crystal, symmetry, case, method, result
Ga1 In1 P1 Sb1, R3m, -, PBE, density of states within about 0.2 eV of the Fermi energy 0.153 states/eV per atom; avg. Fermi velocity vF 3.627 10⁵ m/s
Bi1 Cd1 Li1, P4/nmm, on the lattice of MgLiBi, r2SCAN, density of states within about 0.2 eV of the Fermi energy 0.255 states/eV per atom
Fe1 O6 Ru1 Sr2, P4/mmm, +0.75% uniaxial strain along [110], rSCAN, density of states within about 0.2 eV of the Fermi energy 0.180 states/eV per atom; degree of spin polarisation around EF -26.64 %; maximum spin magnetic moment on a single atom 3.592 Bohr magnetons
MnFeCoNi5, Pmmm, -, PBE, density of states within about 0.2 eV of the Fermi energy 0.740 states/eV per atom; degree of spin polarisation around EF -24.18 %; maximum spin magnetic moment on a single atom 2.999 Bohr magnetons